O7ScSi2Y in C2, no. 5, (001) plane strained biaxially by +1%, remaining dimensions unchanged | GGA-PBE | E_strained − E_unstrained 2.243 meV per atom | mean in-plane normal stress in the tension-positive convention 3.222 GPa
GaP in R-3m, no. 166, (11-20) plane strained biaxially by +2%, remaining dimensions unchanged | PET-OMAD-S (machine-learned potential) | E_strained − E_unstrained 8.918 meV per atom | mean in-plane normal stress in the tension-positive convention 3.392 GPa
Ca2SiO4 in P21/c, -1.5% uniaxial strain along [100] | MACE-MPA-0+D3(BJ) (machine-learned potential) | E_strained − E_unstrained 1.085 meV per atom | uniaxial stress (+ tensile, − compressive) -1.683 GPa
CsI6RbTe in F-43m, no. 216, +4.5% [001] uniaxial strain | PET-OMat-S (machine-learned potential) | E_strained − E_unstrained 2.651 meV per atom | uniaxial stress (+ tensile, − compressive) 0.351 GPa
Ge2NbSi6Ti2Zr in C222, no. 21, (010) plane strained biaxially by +1.6%, remaining dimensions unchanged | GGA-PBEsol (remark: doubtful) | E_strained − E_unstrained 7.686 meV per atom
AlSbZr6 in C2/m, no. 12, under biaxial strain of +1% in the (001) plane | SevenNet-l3i5 (machine-learned potential) | E_strained − E_unstrained 1.030 meV per atom | mean in-plane normal stress in the tension-positive convention 0.755 GPa
TaW2 in Fmmm, no. 69, +0.75% [010] uniaxial strain | EAM (force field) | E_strained − E_unstrained 0.950 meV per atom | uniaxial stress (+ tensile, − compressive) 2.476 GPa
Ta3V in P2/m, no. 10, under biaxial strain of -1.6% in the (001) plane | PET-OMAD-S (machine-learned potential) | E_strained − E_unstrained 2.911 meV per atom | mean in-plane normal stress in the tension-positive convention -1.838 GPa
ScCo4Si in P-6m2, -1.2% biaxial strain in the (0001) plane | PET-OMat-S (machine-learned potential) | E_strained − E_unstrained 2.972 meV per atom | mean in-plane normal stress in the tension-positive convention -3.184 GPa
ordered Hf0.25Zr0.75O2 in Pmm2, no. 25, (100) plane strained biaxially by +2%, remaining dimensions unchanged | PET-OMat-S (machine-learned potential) | E_strained − E_unstrained 9.503 meV per atom | mean in-plane normal stress in the tension-positive convention 6.181 GPa
Cs2AgScCl6 in P4/mmm, +1.5% biaxial strain in the (001) plane | GGA-PBEsol | E_strained − E_unstrained 2.721 meV per atom | mean in-plane normal stress in the tension-positive convention 0.973 GPa
SSn3Te2 in P-3m1, no. 164, +2% uniaxial deformation along [0001], cell otherwise fixed | GGA-PBE | E_strained − E_unstrained 2.227 meV per atom | uniaxial stress (+ tensile, − compressive) 1.255 GPa